CuZrSbO5 in R3m; r2SCAN+rVV10; ρ<sub>calc</sub>: 6.46 g/cm^3; E<sub>hull</sub> (compound itself excluded from the hull): 351 meV atom⁻¹; cohesion energy: 5.27 eV per atom; N(E<sub>F</sub>): 0.16 per eV per atom
Al<sub>2</sub>O<sub>3</sub> in C2/m; r²SCAN; ρ<sub>calc</sub>: 3.17 g/cm^3; E<sub>hull</sub> (compound itself excluded from the hull): 159 meV atom⁻¹; cohesion energy: 6.29 eV per atom [observed: density 3.69 g/cm³ (θ); Al2O3 (phase not stated): cohesive energy 734.05 kcal/mol (enthalpy of atomisation at 298.15 K)]